Simulation summary

Crystal; Space group; Case; Theory; Remark; Top optical phonon [cm⁻¹]
rhombohedral BaPbF6 (barium lead fluoride); #148; -; r2SCAN; without LO-TO splitting; 513
tetragonal Be2 S1 Se1; #115; at 4 GPa; r2SCAN; without LO-TO splitting; 657
trigonal SnPt2Se6 (tin platinum selenide); #164; +1.5% biaxial strain in the (0001) plane; rVV10; without LO-TO splitting; 219
trigonal SrSnWO6 (strontium tin tungsten oxide); #149; -; PBEsol; without LO-TO splitting; 764
YZnGa3; I4mm; -; PET-OMAD-S (machine-learned potential); without LO-TO splitting; 267
tetragonal intermetallic TiRh2Li; #123; -; HSEsol; without LO-TO splitting; 502
rhombohedral Br1 H1 I1 Y1; #160; -; HSE06+D3(BJ); without LO-TO splitting; 1076
trigonal Zr3NbGa2C2 (zirconium niobium gallium carbide); #156; -; PET-OMat-S (machine-learned potential); without LO-TO splitting; 592
monoclinic Pb3 S5 Se1 Sn3; #8; -0.75% biaxial strain in the (100) plane; MACE-MPA-0 (machine-learned potential); without LO-TO splitting; 222
tetragonal CoSi2 (cobalt silicide); #140; -; HSE06; without LO-TO splitting; 444
trigonal Ge8 Pb1 Si3; #156; -; r2SCAN; without LO-TO splitting; 390
monoclinic KRb2InF4 (potassium rubidium indium fluoride); #6; -; PBEsol; without LO-TO splitting; 280